Simulation summary

According to r2SCAN+U, quasi-harmonic to first order, orthorhombic ferric antimonate (Cmmm, orthorhombic) has an axial thermal expansivity d(ln c)/dT at 300 K from r2SCAN+U of 4.2 ×10⁻⁶ K⁻¹.